Computed values

* La3ZnSi3 [Cmcm]: DFT-r2SCAN incompressibility 64 GPa
* orthorhombic Lu$_2$WO$_6$ [P2$_1$2$_1$2$_1$, #19]: DFT-r2SCAN incompressibility 159 GPa
* orthorhombic Ti$_2$VO$_5$ [Cmcm, #63]: r2SCAN+U incompressibility 191 GPa
* tetragonal ordered Mg$_{0.2}$Zn$_{0.8}$S [I$\bar{4}$, #82]: DFT-r2SCAN incompressibility 74 GPa
* orthorhombic VAlB [Cmcm, #63]: DFT-r2SCAN incompressibility 183 GPa
* Ba2NiO4 [I4/mmm]: DFT-r2SCAN incompressibility 97 GPa
* cubic BaLa$_2$O$_4$ [Fd$\bar{3}$m, #227]: DFT-r2SCAN incompressibility 93 GPa
* orthorhombic Bi$_2$SeS$_2$ [Pnma, #62]: r2SCAN+rVV10 incompressibility 36 GPa
* rhombohedral Ba$_5$Al$_9$ [R$\bar{3}$m, #166]: DFT-r2SCAN incompressibility 39 GPa
* cubic RhBe [Pm$\bar{3}$m, #221]: DFT-PBEsol incompressibility 229 GPa
* schiavinatoite (NbBO$_4$): r2SCAN+rVV10 incompressibility 286 GPa
* WRh [Pmma]: DFT-PBEsol incompressibility 320 GPa